Task: estimate the r2SCAN result for an O vacancy holding two H (charge +2) in a-In-Zn-O (cation ratio In:Zn = 1:3) (remark: not checked against measurements; a learned potential made the glass; with the core hole its sign may differ).
Answer: 1σ spread of the initial-state O 1s core-level shift over 7 defect sites, each averaged over O within 4 Å of the defect excluding hydroxyl O, referenced to the same atoms without the defect 0.05 eV

Task: estimate the r2SCAN result for interstitial Os diffusion in MoN (molybdenum mononitride) (Pnma, #62) (b < c < a).
Answer: Bader charge of Os in the lowest-energy configuration 0.45 e, μ(Os) in the lowest-energy state 0 Bohr magnetons, ΔV_rel (ground state) 22.5 Å3, shortest Os-N distance in the lowest-energy state 1.90 Å and shortest Os-Mo distance in the lowest-energy state 2.47 Å

Q: What does G0W0@ωB97X-D3(BJ)//ωB97X-D3(BJ) give for gaseous TeMe(NHtBu) (name: (tert-butylamido)(methyl)tellurium) (remark: not checked against measurements)?
A: The negative of the energy of occupied level 8 relative to vacuum, counted from the highest, degenerate levels grouped is 13.2 eV, the negative of the energy of occupied level 9 relative to vacuum, counted from the highest, degenerate levels grouped is 14.0 eV, the negative of the energy of occupied level 10 relative to vacuum, counted from the highest, degenerate levels grouped is 14.4 eV, the negative of the energy of occupied level 11 relative to vacuum, counted from the highest, degenerate levels grouped is 15.2 eV, the negative of the energy of occupied level 12 relative to vacuum, counted from the highest, degenerate levels grouped is 16.0 eV and the negative of the energy of occupied level 13 relative to vacuum, counted from the highest, degenerate levels grouped is 18.0 eV.

Task: estimate the HISS result for Mn_B in BN (boron nitride) (F-43m, #216) (total magnetic moment 3 μB for q = +1 and 4 μB for q = 0, metastable configuration at q = +1) (remark: this method missed its lab check).
Answer: (0/+1) level relative to the valence band maximum 1.71 eV and (0/+1) level's depth below the conduction band minimum 4.95 eV

Task: estimate the BEEF-vdW on rev-vdW-DF2 geometries result for an ordered monolayer of the sulfonic acid C4H10O3S (R-SO3H → RSO3* + H*, R = butyl, H* on a surface anion) on clean wurtzite ZnO(10-10) slab (remark: not checked against measurements; a small difference, which magnifies errors).
Answer: ΔE per added molecule (2.39 → 2.98 molecules/nm², ΔE < 0 favorable) -3.0 eV and ΔE per added molecule (2.98 → 3.98 molecules/nm², ΔE < 0 favorable) -1.4 eV

Task: estimate the G0W0@ωB97X-D3(BJ)//ωB97X-D3(BJ) result for gaseous FeI2 (name: iron diiodide) (remark: not checked against measurements).
Answer: negative of the energy of occupied level 7 relative to vacuum, counted from the highest, degenerate levels grouped 11.7 eV, negative of the energy of occupied level 8 relative to vacuum, counted from the highest, degenerate levels grouped 12.2 eV, negative of the energy of occupied level 9 relative to vacuum, counted from the highest, degenerate levels grouped 13.1 eV, negative of the energy of occupied level 10 relative to vacuum, counted from the highest, degenerate levels grouped 14.1 eV, negative of the energy of occupied level 11 relative to vacuum, counted from the highest, degenerate levels grouped 14.6 eV and negative of the energy of occupied level 12 relative to vacuum, counted from the highest, degenerate levels grouped 14.8 eV

Task: estimate the r2SCAN with HSE06 band edges result for Ru_i in normal spinel magnesium aluminate (remark: a lower state may be missing; less sure for a partly filled d or f shell; an unsure finite-size correction; the host's gap may be too narrow).
Answer: (+2/+3) level relative to the valence band maximum 2.69 eV and (+2/+3) level's depth below the conduction band minimum 4.49 eV

Task: estimate the PBEsol ΔSCF on r2SCAN geometries result for an O atom (bonded to 3 Hf at 1.99 to 2.31 Å; 2.7 Å from the defect's centre; 4.0 Å into the amorphous HfO2 from the electrode's outer plane) at interstitial O (1.9 Å into the amorphous HfO2 from the electrode's outer plane) in a stack of amorphous HfO2 between TiN(001) electrodes (remark: atoms' shifts narrowly missed their lab check; one small model of the interface; the stack has a lower, rebuilt form; includes a wider rearrangement of the stack; atoms move off their sites; the shift's zero is unsure by a few tenths of an eV).
Answer: shift in the oxygen 1s core-electron binding energy from its mean between 3 and 5.5 Å from the metal in defect-free amorphous HfO2 -0.63 eV, initial-state binding-energy shift ΔE_init of O 1s w.r.t. the site average in pristine a-HfO2 at a distance of 3 to 5.5 Å from the metal -0.67 eV and final-state (screening) contribution to the O 1s binding-energy shift with respect to the mean peak position 3–5.5 Å from the metal in amorphous HfO2 without the defect 0.04 eV

Q: What does binary-encounter-Bethe (BEB) theory on G0W0 levels//ωB97X-D3(BJ) give for gaseous ReO2Cl3 (name: trichlorodioxorhenium) (remark: not checked against measurements)?
A: The maximum total electron ionization cross section σ_max is 17.0 Å² and the electron energy at which the ionization cross section peaks is 78 eV.

Q: What does DD-RSH-CAM give for K_Al in Ga7AlAs8 (F-43m, #216) (alloy with an ordered atomic arrangement) (remark: this charge state isn't settled)?
A: The dNN(K–As) at q = +1 is 2.83 Å and the distance of the K atom from the lattice site, charge +1 is 1.16 Å.

Task: estimate the PBEsol on r2SCAN+rVV10 geometries result for a shorted capacitor of wurtzite Al0.67Sc0.33N (0001) between Mo(110) electrodes (8 cation planes thick, ordered alloy with zigzag chains of the rarer cation, bcc Mo strained to fit the film, abrupt single-domain model, with Ta in place of the metal of the electrode's first plane at its top interface) (remark: not checked against measurements; such voltages were far off in lab checks, mostly with the wrong sign).
Answer: built-in bias from the top-minus-bottom electron barrier difference at zero electric displacement -0.14 V

Q: What does HSE06 on r2SCAN+rVV10 geometries give for a Pca2_1 HfO2 (001) slab in vacuum (6 cation layers) (polar c axis, 1 H2O adsorbed on each surface per 26 Å² cell, surfaces labeled by the as-cut polarization) (remark: not checked against measurements; the film left that phase as it relaxed, and what it became depends on the search; sensitive to the arrangement of H; the k-mesh can miss a band edge)?
A: The EA (positive polar face) is 1.56 eV.